Crystal; Space group; System; Functional; Result
Tl2WBr6; Fm-3m; -2% isotropic strain within the (111) plane; PET-OMat-S (machine-learned potential); V/N 32 Å3/atom
Cd2SeTe; P-4m2; under uniaxial strain of +3% in the [100] direction; r2SCAN; calculated minimum vertical band gap 0.867 eV
V3ZrS8; R-3m; keeping the Hf3ZrS8 lattice; r²SCAN+D3(BJ); "mean density of states in a window of roughly ±0.4 eV centred on EF 0.633 states/eV per atom; spin polarisation in the vicinity of the Fermi level 84.13 %; largest local magnetic moment (spin contribution) 1.345 μ_B"
rubidium ferrate(VI) (Rb2FeO4); Cmcm; ferromagnetic; AM05; formation energy -1.6 eV/atom